As measured, Rb2SnCl6 (Fm-3m) has a = 10.12 Å (K2PtCl6 type (J11)). At the GGA-PBE level, vacancy-ordered double perovskite Rb2SnCl6 (space group Fm-3m) shows an a-axis lattice constant of 10.45 angstrom, a calculated density of 2.928 g/cc, an average nearest-neighbor distance of 2.745 angstrom and an average nearest-neighbor distance for chlorine atoms of 2.473 angstrom. At the GGA-PBEsol level, KLiBi₂O₆ (space group R32, rhombohedral) (remark: doubtful: the gap is so narrow that the bands may be inverted) shows an electron band mass of 1.06 m0. According to SCAN, Na₂Li₂Se₃S (space group P3m1, trigonal) (remark: doubtful: it includes the strain energy of another functional's geometry) has an enthalpy of mixing ΔH_mix from the P3m1 end members NaLiS₂ and NaLiSe₂ of 13.94 meV/atom. At the revPBE level, a (111) slab of Cu3Au-type TiZn₃ (11.1 Å slab) shows a density of states N(E) averaged over approximately EF ± 0.2 eV of 0.889 states/eV per atom.